Computed values

FeCoB (Fmmm) / LDA / magnetic moment: 0.92 μB per atom